Calculated properties

Calculations on Pt2Te3 (R-3m, #166) with r2SCAN+rVV10 yield a vibrational free energy at 50 K of 23 meV atom⁻¹, a vibrational free energy at 100 K of 17 meV atom⁻¹, a vibrational free energy at 200 K of -7 meV atom⁻¹, a vibrational free energy at 298 K of -43 meV atom⁻¹, a vibrational free energy at 600 K of -198 meV atom⁻¹ and a vibrational free energy at 1000 K of -462 meV atom⁻¹.
With r2SCAN+rVV10, we obtain for NbAg3Se2S2 (Cmm2, #35) a vibrational free energy at 50 K of 29 meV atom⁻¹, a vibrational free energy at 100 K of 23 meV atom⁻¹, a vibrational free energy at 200 K of -2 meV atom⁻¹, a vibrational free energy at 298 K of -36 meV atom⁻¹, a vibrational free energy at 600 K of -186 meV atom⁻¹ and a vibrational free energy at 1000 K of -443 meV atom⁻¹.
With r2SCAN, we obtain for Ag3LaS3 (R-3, #148) a vibrational free energy at 50 K of 24 meV atom⁻¹, a vibrational free energy at 100 K of 17 meV atom⁻¹, a vibrational free energy at 200 K of -10 meV atom⁻¹, a vibrational free energy at 298 K of -48 meV atom⁻¹, a vibrational free energy at 600 K of -208 meV atom⁻¹ and a vibrational free energy at 1000 K of -479 meV atom⁻¹.
Calculations on CuAgSr2O4 (P4/mmm, #123) with r2SCAN yield a vibrational free energy at 50 K of 45 meV atom⁻¹, a vibrational free energy at 100 K of 43 meV atom⁻¹, a vibrational free energy at 200 K of 29 meV atom⁻¹, a vibrational free energy at 298 K of 7 meV atom⁻¹, a vibrational free energy at 600 K of -104 meV atom⁻¹ and a vibrational free energy at 1000 K of -308 meV atom⁻¹.
Calculations on Gd3ONSe2 (C2/m, #12) with r2SCAN yield a vibrational free energy at 50 K of 39 meV atom⁻¹, a vibrational free energy at 100 K of 35 meV atom⁻¹, a vibrational free energy at 200 K of 17 meV atom⁻¹, a vibrational free energy at 298 K of -10 meV atom⁻¹, a vibrational free energy at 600 K of -137 meV atom⁻¹ and a vibrational free energy at 1000 K of -363 meV atom⁻¹.
Calculations on TaVO5 (P21/c) with r2SCAN yield a vibrational free energy at 50 K of 72 meV atom⁻¹, a vibrational free energy at 100 K of 70 meV atom⁻¹, a vibrational free energy at 200 K of 59 meV atom⁻¹, a vibrational free energy at 298 K of 42 meV atom⁻¹, a vibrational free energy at 600 K of -47 meV atom⁻¹ and a vibrational free energy at 1000 K of -220 meV atom⁻¹.
With r2SCAN, we obtain for InRh2La2 (P4/mbm, #127) a vibrational free energy at 50 K of 13 meV atom⁻¹, a vibrational free energy at 100 K of 4 meV atom⁻¹, a vibrational free energy at 200 K of -30 meV atom⁻¹, a vibrational free energy at 298 K of -76 meV atom⁻¹, a vibrational free energy at 600 K of -262 meV atom⁻¹ and a vibrational free energy at 1000 K of -569 meV atom⁻¹.
Calculations on inverse weberite MnFeF5·2H2O with r2SCAN+U yield a vibrational free energy at 50 K of 133 meV atom⁻¹, a vibrational free energy at 100 K of 131 meV atom⁻¹, a vibrational free energy at 200 K of 121 meV atom⁻¹, a vibrational free energy at 298 K of 104 meV atom⁻¹, a vibrational free energy at 600 K of 21 meV atom⁻¹ and a vibrational free energy at 1000 K of -139 meV atom⁻¹.
Calculations on Be3Cd4Si3O12Te (P-43n, #218) with r2SCAN yield a vibrational free energy at 50 K of 84 meV atom⁻¹, a vibrational free energy at 100 K of 82 meV atom⁻¹, a vibrational free energy at 200 K of 73 meV atom⁻¹, a vibrational free energy at 298 K of 57 meV atom⁻¹, a vibrational free energy at 600 K of -24 meV atom⁻¹ and a vibrational free energy at 1000 K of -184 meV atom⁻¹.
Calculations on ordered MoTe0.5Se1.5 (P-6m2, #187) with r2SCAN+rVV10 yield a vibrational free energy at 50 K of 35 meV atom⁻¹, a vibrational free energy at 100 K of 32 meV atom⁻¹, a vibrational free energy at 200 K of 16 meV atom⁻¹, a vibrational free energy at 298 K of -11 meV atom⁻¹, a vibrational free energy at 600 K of -135 meV atom⁻¹ and a vibrational free energy at 1000 K of -359 meV atom⁻¹.
Calculations on Bi2Ca4O9 (P-3c1, #165) with r2SCAN yield a vibrational free energy at 50 K of 58 meV atom⁻¹, a vibrational free energy at 100 K of 57 meV atom⁻¹, a vibrational free energy at 200 K of 47 meV atom⁻¹, a vibrational free energy at 298 K of 29 meV atom⁻¹, a vibrational free energy at 600 K of -63 meV atom⁻¹ and a vibrational free energy at 1000 K of -242 meV atom⁻¹.
Calculations on RuSbAs (Pmn2_1, #31) with r2SCAN yield a vibrational free energy at 50 K of 34 meV atom⁻¹, a vibrational free energy at 100 K of 31 meV atom⁻¹, a vibrational free energy at 200 K of 15 meV atom⁻¹, a vibrational free energy at 298 K of -11 meV atom⁻¹, a vibrational free energy at 600 K of -135 meV atom⁻¹ and a vibrational free energy at 1000 K of -358 meV atom⁻¹.
Calculations on potassium tetrafluoroberyllate (K2BeF4) (Pnma, #62) with r2SCAN yield a vibrational free energy at 50 K of 55 meV atom⁻¹, a vibrational free energy at 100 K of 52 meV atom⁻¹, a vibrational free energy at 200 K of 36 meV atom⁻¹, a vibrational free energy at 298 K of 12 meV atom⁻¹, a vibrational free energy at 600 K of -100 meV atom⁻¹ and a vibrational free energy at 1000 K of -304 meV atom⁻¹.
With r2SCAN, we obtain for Nb4CoS8 (P6_3/mmc, #194) a vibrational free energy at 50 K of 48 meV atom⁻¹, a vibrational free energy at 100 K of 46 meV atom⁻¹, a vibrational free energy at 200 K of 35 meV atom⁻¹, a vibrational free energy at 298 K of 15 meV atom⁻¹, a vibrational free energy at 600 K of -86 meV atom⁻¹ and a vibrational free energy at 1000 K of -279 meV atom⁻¹.
With r2SCAN, we obtain for strontium nitride bromide (Sr2NBr) (R-3m, #166) a vibrational free energy at 50 K of 30 meV atom⁻¹, a vibrational free energy at 100 K of 26 meV atom⁻¹, a vibrational free energy at 200 K of 5 meV atom⁻¹, a vibrational free energy at 298 K of -26 meV atom⁻¹, a vibrational free energy at 600 K of -166 meV atom⁻¹ and a vibrational free energy at 1000 K of -409 meV atom⁻¹.
With r2SCAN, we obtain for Ba2MgSeO6 (Fm-3m) a vibrational free energy at 50 K of 61 meV atom⁻¹, a vibrational free energy at 100 K of 59 meV atom⁻¹, a vibrational free energy at 200 K of 50 meV atom⁻¹, a vibrational free energy at 298 K of 33 meV atom⁻¹, a vibrational free energy at 600 K of -57 meV atom⁻¹ and a vibrational free energy at 1000 K of -233 meV atom⁻¹.
Calculations on samarium oxysulfide (Sm2O2S) (P-3m1, #164) with r2SCAN yield a vibrational free energy at 50 K of 49 meV atom⁻¹, a vibrational free energy at 100 K of 47 meV atom⁻¹, a vibrational free energy at 200 K of 34 meV atom⁻¹, a vibrational free energy at 298 K of 13 meV atom⁻¹, a vibrational free energy at 600 K of -92 meV atom⁻¹ and a vibrational free energy at 1000 K of -288 meV atom⁻¹.
Calculations on beta-lithium sulfate (P2_1/c, #14) with r2SCAN yield a vibrational free energy at 50 K of 94 meV atom⁻¹, a vibrational free energy at 100 K of 93 meV atom⁻¹, a vibrational free energy at 200 K of 85 meV atom⁻¹, a vibrational free energy at 298 K of 72 meV atom⁻¹, a vibrational free energy at 600 K of 1 meV atom⁻¹ and a vibrational free energy at 1000 K of -144 meV atom⁻¹.
With r2SCAN, we obtain for PtF4 (Fdd2) a vibrational free energy at 50 K of 59 meV atom⁻¹, a vibrational free energy at 100 K of 56 meV atom⁻¹, a vibrational free energy at 200 K of 44 meV atom⁻¹, a vibrational free energy at 298 K of 23 meV atom⁻¹, a vibrational free energy at 600 K of -77 meV atom⁻¹ and a vibrational free energy at 1000 K of -265 meV atom⁻¹.
Calculations on ordered Ba0.5Ca0.5N2 (C2, #5) with r2SCAN yield a vibrational free energy at 50 K of 66 meV atom⁻¹, a vibrational free energy at 100 K of 64 meV atom⁻¹, a vibrational free energy at 200 K of 51 meV atom⁻¹, a vibrational free energy at 298 K of 29 meV atom⁻¹, a vibrational free energy at 600 K of -74 meV atom⁻¹ and a vibrational free energy at 1000 K of -265 meV atom⁻¹.
Calculations on CuC6H8O4·2H2O (P-1) with r2SCAN+rVV10 yield a vibrational free energy at 50 K of 212 meV atom⁻¹, a vibrational free energy at 100 K of 211 meV atom⁻¹, a vibrational free energy at 200 K of 205 meV atom⁻¹, a vibrational free energy at 298 K of 197 meV atom⁻¹, a vibrational free energy at 600 K of 151 meV atom⁻¹ and a vibrational free energy at 1000 K of 54 meV atom⁻¹.
With r2SCAN, we obtain for PbFCl-type NdSeF a vibrational free energy at 50 K of 32 meV atom⁻¹, a vibrational free energy at 100 K of 28 meV atom⁻¹, a vibrational free energy at 200 K of 10 meV atom⁻¹, a vibrational free energy at 298 K of -18 meV atom⁻¹, a vibrational free energy at 600 K of -150 meV atom⁻¹ and a vibrational free energy at 1000 K of -383 meV atom⁻¹.
With r2SCAN, we obtain for RuAgF6 (R-3, #148) a vibrational free energy at 50 K of 50 meV atom⁻¹, a vibrational free energy at 100 K of 45 meV atom⁻¹, a vibrational free energy at 200 K of 27 meV atom⁻¹, a vibrational free energy at 298 K of 1 meV atom⁻¹, a vibrational free energy at 600 K of -119 meV atom⁻¹ and a vibrational free energy at 1000 K of -336 meV atom⁻¹.
Calculations on ZnMgTeSe (R3m, #160) with r2SCAN+rVV10 yield a vibrational free energy at 50 K of 29 meV atom⁻¹, a vibrational free energy at 100 K of 23 meV atom⁻¹, a vibrational free energy at 200 K of 1 meV atom⁻¹, a vibrational free energy at 298 K of -31 meV atom⁻¹, a vibrational free energy at 600 K of -175 meV atom⁻¹ and a vibrational free energy at 1000 K of -426 meV atom⁻¹.